{"formula": "interstitial hydrogen in amorphous indium magnesium oxide (In:Mg = 5:1)", "case": "mean over O sites bonded to 2 In + 1 Mg", "xc": "r2SCAN", "remark": "a learned potential made the glass; not checked against measurements", "energy relative to the average O site (charge +1) [eV]": -0.46}
{"formula": "H_i in a-In-Sn-Zn-O (In:Sn:Zn = 4:1:1)", "case": "mean over O sites bonded to 2 In + 2 Zn", "xc": "r2SCAN", "remark": "a learned potential made the glass; not checked against measurements", "energy relative to the average O site (charge +1) [eV]": -0.25}
{"formula": "interstitial H in amorphous In-Sn oxide (In:Sn = 5:1)", "case": "mean over O sites bonded to 3 In", "xc": "r2SCAN", "remark": "a learned potential made the glass; not checked against measurements", "energy relative to the average O site (charge +1) [eV]": -0.32}
{"formula": "interstitial hydrogen in amorphous indium silicon oxide (In:Si = 14:1)", "case": "mean over O sites bonded to 3 In + 1 Si", "xc": "r2SCAN", "remark": "a learned potential made the glass; not checked against measurements", "energy relative to the average O site (charge +1) [eV]": 0.63}